{"formula": "orthorhombic MoPt2", "sg": "Immm, no. 71", "xc": "LDA", "repulsive spin-fluctuation interaction strength μ_s": 0.09}